compound  symmetry  case  theory  result
VNICl3  -  sheet  HISS  VBM depth below vacuum 7.87 eV
tetragonal CoNiCu3(110) surface  I4mm  t_film = 3.5 Å  DFT-r2SCAN  nearest-neighbor distance averaged over all atoms 2.414 angstrom; height difference between the highest and lowest nuclei in the film 1.734 angstrom; shortest interatomic distance 2.350 angstrom